{"compound": "SnGe3", "space_group": "Pmm2", "system": "(110) surface, 10.6 Å film, hydrogen-capped", "method": "PET-MAD-S 1.6 (machine-learned potential)", "surface energy referenced to the bulk and molecular H2 [J m⁻²]": 0.555}
{"compound": "SnGe2", "space_group": "Imma", "system": "(110) face, 4.0-Å-thick slab passivated with hydrogen", "method": "r2SCAN+rVV10", "remark": "doubtful: it includes the strain energy of another functional's geometry", "surface energy referenced to the bulk and molecular H2 [J m⁻²]": 0.471}
{"compound": "Si", "space_group": "P21/m", "system": "(010) face, 11.5-Å-thick slab passivated with hydrogen", "method": "PET-OMAD-S (machine-learned potential)", "surface energy referenced to the bulk and molecular H2 [J m⁻²]": 0.099}